Computed values

Na3Sr2EuBiP2 (Amm2)
functional: HSE
theoretical band gap: 1.03 eV

tetragonal CrRu2V5 (I4/mmm)
functional: r²SCAN
nearest neighbours (V–Cr): 2.54 Å
nearest neighbours (V–V): 2.54 Å
nearest neighbours (V–Ru): 2.59 Å

rhombohedral Ge3La (R-3m)
functional: r²SCAN
shear modulus: 33.8 GPa
Young's modulus: 87.4 GPa
Poisson ratio: 0.29
density: 6.74 g/cm³
hydrostatic bulk modulus: 69.9 GPa
universal anisotropy index: 0.21

rhombohedral GaNZr2 (R3m)
functional: r²SCAN
quadrupole coupling size (N): 0.058 MHz
highest NQR line (N): 0.043 MHz

rhombohedral HfMg2Zn9 (R-3m)
functional: r²SCAN
reflectance (450 nm): 62 %
reflectance (550 nm): 61 %
reflectance (633 nm): 58 %
reflectance (650 nm): 59 %

trigonal IrMgO6Pt (P-31c)
functional: r²SCAN
electrons per atom (filled shells, Pt 5d): 7.5
band centre from the valence band top (filled shells, Pt 5d): -4.10 eV
electrons per atom (filled shells, Ir 5d): 6.2
band centre from the valence band top (filled shells, Ir 5d): -4.89 eV
electrons per atom (filled shells, O 2p): 4.9
band centre from the valence band top (filled shells, O 2p): -3.85 eV

orthorhombic CrFeP2 (Pmn21)
functional: r²SCAN
mean Bader charge (Cr): 0.97 e
mean Bader charge (Fe): 0.42 e
mean Bader charge (P): -0.70 e

KHoBeF6 (P21/m)
functional: r2SCAN shifted to the HSE06 gap
remark: 4f levels left out
onset of direct absorption at 1 per μm: 10.10 eV
theoretical onset above band gap: 0.24 eV
onset of direct absorption at 10 per μm: 10.87 eV
direct absorption at 589 nm: 0.00 per μm
efficiency of an ideal solar cell 0.5 μm thick by direct absorption: 0.0 %

rhombohedral In2Mg2S5 (R3m)
functional: r2SCAN+rVV10
nearest neighbours (Mg–S): 2.38 Å
nearest neighbours (In–S): 2.42 Å

cubic cesium hexafluorogermanate (Fm-3m)
functional: r²SCAN
field gradient Vzz (Cs): 0.00 ×10²¹ V/m²
field gradient Vzz (Ge): 0.00 ×10²¹ V/m²
field gradient Vzz (F): 12.7 ×10²¹ V/m²
field gradient's asymmetry (F): 0.00

tetragonal Al4Ca2Pt3Zn (P-4m2)
functional: r²SCAN
colour CIELAB (L*): 88
colour CIELAB (a*): -2
colour CIELAB (b*): 7
colour CIELAB (C*): 7

orthorhombic AgBr4CsCu2 (I222)
functional: r²SCAN
r2SCAN gap without the coupling: 2.26 eV